Computed values

Calculations on an In atom (neighbours O at 2.08, 2.13, 2.18 and 2.24 Å; H at 1.80 Å; nearest metal Zn at 3.10 Å; 1.8 Å from the defect) at two interstitial H from a split H2 (charge 0; as one H on metal and a hydroxyl; the metals nearest to either H are In at 1.8 Å, Zn at 2.3 Å, In at 2.6 Å, In at 2.8 Å and In at 3.2 Å) in amorphous In-Zn mixed oxide with a molar In-to-Zn ratio of 5:1 with DFT-r2SCAN (remark: such values missed their lab check, which had only other elements; a learned potential made the glass) yield a ¹¹⁵In NMR quadrupolar coupling parameter C_Q of 236 MHz and an electric field gradient asymmetry parameter of 0.59.